Calculated properties

Formula & Space group & Case & Functional & Remark & Result \\
\hline
Pt2Si(112) (I4/mmm)/Pd4Se(100) (P-42_1c) junction & - & - & r²SCAN+rVV10 & the work of separation and contact potential missed their lab checks & work function of Pt2Si minus that of Pd4Se 0.33 eV \\
Ca2ScOsO6 & P2_1/c & 189Os Mössbauer spectrum & r²SCAN & - & Os quadrupole coupling constant -1.52 mm/s; Vzz(Os) -2.14 ×10²¹ V/m²; asymmetry parameter η of the Os EFG tensor 0.35 \\